Task: estimate the PBEsol result for spinel Cr2HgS4 (ε_[001] = +1.5%, uniaxial).
Answer: cell volume per atom 19 Å³/atom